We ran PET-OMat-S (machine-learned potential) on Cs<sub>4</sub>Li<sub>2</sub>InGaCl<sub>12</sub> in I4/mmm (remark: doubtful: the cell and its end members may not have kept one structure) and found that its energy relative to the composition-weighted average of Cs<sub>2</sub>LiInCl<sub>6</sub> and Cs<sub>2</sub>LiGaCl<sub>6</sub> in their P4/mmm forms is -1.441 meV per atom.